First-principles data

trigonal ordered Ga0.5Al0.5N (P3m1) | DFT (PBEsol) (remark: without LO-TO splitting) | ω_max(Γ) 700 1/cm
orthorhombic Al2NP (Pmc21) | DFT (PBE) | lowest q = 0 optical phonon frequency ν_opt (minus sign if imaginary) 137.1 1/cm
triclinic Sn3Si2GeO12 (P1) | DFT (PBE) | average electron effective mass 0.48 m₀
monoclinic VTaSi4 (P2) | PET-OMAD-S (machine-learned potential) | volume 13 Å³/atom
As2SeTe2 (C2/m), on the lattice of Sb2SeTe2 | PBE+D3(BJ) | calculated band gap 0.0 eV; vs experiment: unstrained As2SeTe2 (amorphous): optical gap 0.83 eV (298 K, photon energy where absorption coefficient is about 8 cm-1, optical transmission)
hexagonal NbTi6Sc (P-6m2) | MACE-MPA-0 (machine-learned potential) | polycrystalline shear modulus in the Voigt-Reuss-Hill approximation 23.57 GPa | Hill Young's modulus EH 66.62 GPa | single-crystal elastic constant C11 164.4 GPa | single-crystal elastic constant C12 143.8 GPa | single-crystal elastic constant C13 84.69 GPa | single-crystal elastic constant C33 197.9 GPa
orthorhombic MoNi6Sr4O16 (Fmm2) | r2SCAN meta-GGA | calculated gap between occupied and unoccupied bands at the sampled k-points (may overestimate the band gap, reported as 0 below 0.1 eV) 0.87 eV
hexagonal NbVC2 (P-6m2), at 15 GPa | PET-OMat-S (machine-learned potential) | volume 10 Å³/atom